Computed values

Crystal	Symmetry	Case	Method	Remark	Result	observed
ZnAlAsS	R3m, No. 160	-	Boltzmann equation in r2SCAN	-	κ_ph anisotropy ratio (max/min, 300 K, r2SCAN-BTE) 1.00; minimum principal component of κ_ph(300 K) from the BTE at the r²SCAN level 17.53 W/m-K; mean phonon Γ/ω (r2SCAN, 300 K) 1.0 %; direction-averaged lattice contribution to the thermal conductivity at 300 K from Boltzmann transport theory at the r2SCAN level 17.55 W/m-K	-
Co3RhO6	R3	-	r2SCAN	-	atomic volume 9.0 Å³ per atom	-
Cu₃In₂CrO₆	P6₃/mcm, No. 193	-	HSE06	-	HSE06-calculated position of the strongest infrared absorption line 436 1/cm; IR intensity of the strongest mode (HSE06) 3051 km/mol per formula unit; HSE06 total integrated infrared absorption intensity per unit volume 36.83 km/mol per Å³; HSE06 IR intensity ratio I_max/ΣI 54 %; frequency of the highest optical mode at Γ calculated with the HSE06 hybrid functional, neglecting LO–TO splitting 737 1/cm	-
KBeAlAs₂	I-4m2, No. 119	-	r2SCAN+rVV10	-	calculated density 3.46 g/cm³; energy relative to competing phases -25 meV atom⁻¹; crystal binding energy relative to isolated atoms 3.54 eV per atom	-
CsRbSnBrCl₅	Imm2, No. 44	-	r2SCAN	-	shear modulus 7 GPa; Young's modulus 18 GPa	-
LaMg₃Sb₃	P6₃/mmc, No. 194	-	HSEsol	without LO-TO splitting	highest Γ-point phonon frequency 313 1/cm	-
MgBeF₄	Cmcm, No. 63	-	r2SCAN+rVV10	-	formation energy per atom -3.68 eV per atom	-
CdGeTe₂	P3m1, No. 156	-	r2SCAN	-	r2SCAN-calculated ε_inf 14.33	-
K18Pr16Se3S32	P2	-	r2SCAN+rVV10	-	atomic volume 28.1 Å³ per atom	-
Mo2Pt	Cmcm	start: r²SCAN	G0W0 from r2SCAN	-	G0W0 quasiparticle lifetime of electrons 2 eV above the Fermi level 7.7 fs; electron IMFP at 2 eV (G0W0) 2.5 nm; quasihole lifetime at 2 eV from one-shot GW 4.5 fs; hole IMFP at 2 eV (G0W0) 1.3 nm; electron IMFP at 5 eV (G0W0) 1.1 nm	-
alpha-PtO₂	P-3m1, No. 164	-	rev-vdW-DF2	-	calculated density 10.67 g/cm³; energy relative to competing phases 48 meV atom⁻¹	density 10.2 g/cm³
Hf₂Co₂SnSb	I-42d, No. 122	-	r2SCAN	-	atomic volume 18.6 Å³ per atom	-
cubic perovskite CsAuBr₃	-	-	r2SCAN, from the optical spectrum	-	free-carrier plasma frequency ω_p 3.72 eV	-
Sc₃Pt₂AuSiSb₂	Imm2, No. 44	-	r2SCAN	-	atomic volume 20.8 Å³ per atom	-
WO3	R-3c	start: HSE06	G0W0 from HSE06 (with r2SCAN's spin-orbit coupling added)	-	minimum direct G0W0 band gap with spin-orbit coupling (HSE06 starting point) 2.11 eV; G0W0+SOC offset of the lowest direct gap above the band gap (HSE06 starting point) 0.03 eV	-
ScMgRuH₆	F-43m, No. 216	spin-orbit: if heavy	r2SCAN	-	logarithmic average phonon frequency ω_log in r2SCAN, including any spin-orbit correction 27.8 meV; clean-limit London penetration depth (r2SCAN, with any spin-orbit correction) 132 nm; r2SCAN superconducting coherence length in the clean limit, including any spin-orbit correction 3 nm; superconducting gap variation across the Fermi surface (r2SCAN, SOC-corrected where applicable) 29 %; λ_ep⟨(ħω)²⟩ in r²SCAN, including any correction for spin–orbit coupling 6095 meV²	-
TaNbO₃F₃	R3m, No. 160	-	r2SCAN	-	current spin polarization P (majority minus minority) 0.00 %; lowest plasma frequency ω_p along any direction 0.89 eV; free-carrier plasma frequency along the direction where it is highest 3.32 eV; resistivity–mean free path product 29.2 10⁻¹⁶ Ω m²; ρλ figure of merit along the optimum axis 20.2 10⁻¹⁶ Ω m²; highest ρλ among the transport axes 270.9 10⁻¹⁶ Ω m²	-
ScAsS	P3m1, No. 156	spin-orbit: if heavy	isotropic Eliashberg theory in r2SCAN	-	T_c from the isotropic Eliashberg equations using r2SCAN with any SOC correction applied 0.0 K	-
BaZrN2	P4/nmm	temperature: 300, bands: hse06, carriers: electrons, doping: 19	strained cells' levels (r2SCAN, without spin-orbit coupling)	-	deformation potential constant E_1 for electrons 3.1 eV	-
FeSbO₄	I4₁md, No. 109	-	HSE06, on the structure from r2SCAN+U, of the electrons alone, at long wavelengths	-	optical anisotropy Δn 0.110; real part of the refractive index 2.156	-
HgNiO₂	R-3m, No. 166	temperature: 300, mass of: Hg, mass: 23.0	Boltzmann equation in r2SCAN+U, with Hg's mass set to 23	without scattering by spins	r2SCAN+U Boltzmann-transport lattice thermal conductivity κ_lat at 300 K, averaged over x, y and z, with the mass of one element artificially changed 24.01 W/m-K; lattice thermal conductivity along the most conductive direction at 300 K from the Boltzmann transport equation (r2SCAN+U, atomic mass of one element changed) 28.33 W/m-K; lattice thermal conductivity along the least conductive direction at 300 K (BTE, r2SCAN+U, atomic mass of one element modified) 21.86 W/m-K; ratio of κ_ph in the most conductive direction to that in the least conductive at 300 K with one element assigned a different mass (BTE, r2SCAN with Hubbard U) 1.30; average κ_L without isotope scattering at 300 K (r2SCAN+U BTE, one element's mass changed) 24.45 W/m-K; κ_lat(300 K) along the a axis from the BTE with r2SCAN+U force constants and mass substitution on one element 21.86 W/m-K	-
TlGa₃Al₄I₁₆	P2, No. 3	gap: HSE06, wavelength: 193, period: 100, width: 30, height: 150	r2SCAN with the gap of HSE06, with independent particles	-	film n at 193 nm 2.13; Im(ñ) of the film at 193 nm 1.25	-
Tl2Zn3Te4	Ibam	(011) surface	r2SCAN+rVV10	-	surface formation energy 0.37 J m-2	-
Li₄Fe₂Cr₃V₃O₁₆	Cm, No. 8	-	r2SCAN+U	-	bulk modulus B 136 GPa	-
BaSrRuH6	F-43m	-	r2SCAN	-	shear modulus 27 GPa; Young's modulus 67 GPa	-
SrZnGaSi5As2	P-3m1	-	HSE06	-	computed band gap 0.92 eV	-
La₃AgIn₂Se₈	Cmc2₁, No. 36	-	HSE06	-	computed band gap 1.64 eV	-
LaAl4Ac3O12	P4/mmm	temperature: 300, grain: 20	Boltzmann equation in PET-MAD, on a structure that the potential relaxed and DFT didn't	-	mean LTC at 300 K (phonon Boltzmann equation, machine-learned force field) 11.78 W/m-K; highest principal lattice thermal conductivity at 300 K from the Peierls–Boltzmann equation with a machine-learned force field 12.89 W/m-K; lattice contribution to the thermal conductivity at 300 K, minimized over direction (Boltzmann equation, ML interatomic potential) 11.22 W/m-K; lattice thermal conductivity anisotropy ratio κ_max/κ_min at 300 K (BTE, machine-learned potential) 1.15; directionally averaged lattice thermal conductivity κ_L of the isotopically pure crystal at 300 K from the phonon BTE with an ML potential 11.79 W/m-K; cutoff MFP giving half of the total lattice thermal conductivity at 300 K by the BTE with a machine-learned force field 35.9 nm	-
Ni₃Zn₂Ga	P-3m1, No. 164	-	r2SCAN	-	√⟨v_F²⟩ 5.88 10⁵ m/s; a-axis plasma frequency 6.55 eV; plasma frequency along the b axis 6.55 eV; c-axis plasma frequency 6.37 eV	-
Pb₄Sn₂Ta₂O₁₃	C222₁, No. 20	-	r2SCAN	-	bulk modulus B 127 GPa	-
Mg₅Ni₅Sb	P3m1, No. 156	-	r2SCAN	-	formation energy per atom -0.17 eV per atom	-
Sr2Ti5O12	Amm2	-	HSE06	-	computed lowest direct bandgap 3.76 eV; computed electronic band gap E_g with SOC included 3.25 eV	-